Simulation summary

interstitial H in amorphous InGaZnO4, mean over O sites bonded to 2 In + 2 Zn / r2SCAN (remark: a learned potential made the glass; not checked against measurements) / energy relative to the average O site (charge +1): -0.05 eV
methyl-functionalized amorphous SiO₂ (model of SiOCH) with 2.8 Si-CH₃/nm² and 1.4 OH/nm², reaction O-[C3H9Si]* + AlCl3 → O-AlCl2* + [C3H9Si]Cl at a full inhibitor layer of (dimethylamino)trimethylsilane (bound by SiMe3(NMe2) + H* → SiC3H9* + C2H7N; 0.7 per nm²), 1.45 nm² periodic slab, gas held at 10 Pa / transition-state theory on ωB97M-V//r2SCAN+rVV10 (remark: not checked against measurements; one patch of a glass that a learned potential made; the slab may have a lower form; with estimated vibrations) / log10 of the net rate per site in s⁻¹, ignoring competing reactions (150 °C): -3.1 / log10 of the net rate per site in s⁻¹, ignoring competing reactions (250 °C): -2.1 / log10 of the net rate per site in s⁻¹, ignoring competing reactions (350 °C): -1.9